DFT results

Formula	Functional	Result
I4/mmm WSi2(001) on R-3m CuRhO2(10-14)	r²SCAN+rVV10	closest atomic contact across the interface 1.71 Å
HoRh(110) [Pm-3m] on a Cu2CdSiTe4(110) [I-42m] substrate	r²SCAN+rVV10	closest atomic contact across the interface 2.46 Å; interface dipole potential step ΔV -1.09 eV
WSi2(110) [I4/mmm] on a CaMg2N2(0001) [P-3m1] substrate	r²SCAN+rVV10	closest atomic contact across the interface 1.83 Å; interface dipole potential step ΔV 1.50 eV
P213 CoSi(111) on Cmc21 Si2N2O(110)	r²SCAN+rVV10	closest atomic contact across the interface 1.76 Å
BaMoO3(100) [Pm-3m] on an InSe(0001) [P-6m2] substrate	r²SCAN+rVV10	closest atomic contact across the interface 2.64 Å; interface dipole potential step ΔV -1.23 eV
Ta2C(10-10) [P-3m1] on a Bi2Ti4O11(100) [C2/c] substrate	r²SCAN+rVV10	closest atomic contact across the interface 1.98 Å; interface dipole potential step ΔV 0.40 eV
Zr5Si3(10-10) [P6_3/mcm] on a NaBr(100) [Fm-3m] substrate	r²SCAN+rVV10	closest atomic contact across the interface 2.90 Å; interface dipole potential step ΔV 1.93 eV
Fm-3m ThN(100) on I-42d AgAlTe2(110)	r²SCAN+rVV10	closest atomic contact across the interface 2.70 Å; interface dipole potential step ΔV -1.71 eV
Ag(111) [Fm-3m] on a BiGaO3(100) [Pcca] substrate	r²SCAN+rVV10	closest atomic contact across the interface 2.29 Å; interface dipole potential step ΔV 0.67 eV
I41/amd Sn(101) on Pnma TaVO5(010)	r²SCAN+rVV10	closest atomic contact across the interface 2.13 Å; interface dipole potential step ΔV -2.03 eV
YMg(110) [Pm-3m] on an AlN(11-20) [P6_3mc] substrate	r²SCAN+rVV10	closest atomic contact across the interface 2.29 Å; interface dipole potential step ΔV 0.26 eV
Ta(100) [Im-3m] on a NaI(100) [Fm-3m] substrate	r²SCAN+rVV10	closest atomic contact across the interface 3.34 Å; interface dipole potential step ΔV 1.88 eV
ZrS3(001) [P2_1/m] on a C(110) [Fd-3m] substrate	r²SCAN+rVV10	closest atomic contact across the interface 1.84 Å
WP2(010) [Cmc2_1] on an YOF(0001) [R-3m] substrate	r²SCAN+rVV10	closest atomic contact across the interface 2.90 Å; interface dipole potential step ΔV 0.02 eV
Pm-3m MgPd(110) on I-42d AgGaS2(110)	r²SCAN+rVV10	closest atomic contact across the interface 2.43 Å; interface dipole potential step ΔV -0.86 eV
YSi(010) [Cmcm] on a CrSi2(10-10) [P6_222] substrate	r²SCAN+rVV10	closest atomic contact across the interface 2.39 Å
P63/mmc Ta3AlC2(0001) on Pbcn CaNb2O6(010)	r²SCAN+rVV10	closest atomic contact across the interface 2.07 Å; interface dipole potential step ΔV 0.66 eV
Ru(10-10) [P6_3/mmc] on a Cs2P3(111) [Fmmm] substrate	r²SCAN+rVV10	closest atomic contact across the interface 2.30 Å; interface dipole potential step ΔV 3.07 eV
ZnGeAs2(100) [I-42d] on an AlInAs2(001) [P-4m2] [zincblende (100)] substrate, coincidence cell 3	r²SCAN+rVV10	minimum atom–atom separation across the interface 2.43 Å
Ti3Al(0001) [P6_3/mmc] on a CaZn2As2(0001) [P-3m1] substrate	r²SCAN+rVV10	closest atomic contact across the interface 2.53 Å; interface dipole potential step ΔV 0.39 eV
W(110) [Im-3m] on an Al4SiC4(10-10) [P6_3mc] substrate	r²SCAN+rVV10	closest atomic contact across the interface 2.14 Å; interface dipole potential step ΔV 1.13 eV
Ti6O(0001) [P-31c] on a GaSb(111)A [F-43m] substrate	r²SCAN+rVV10	closest atomic contact across the interface 2.63 Å; interface dipole potential step ΔV 0.99 eV
Mo2C(010) [Pbcn] on a HfZrO4(101) [P-1] [baddeleyite (-101)] substrate	r²SCAN+rVV10	closest atomic contact across the interface 2.00 Å; interface dipole potential step ΔV 1.27 eV
YSi2(11-20) [P6/mmm] on a La2Zr2O7(110) [Fd-3m] substrate	r²SCAN+rVV10	closest atomic contact across the interface 2.17 Å; interface dipole potential step ΔV 0.98 eV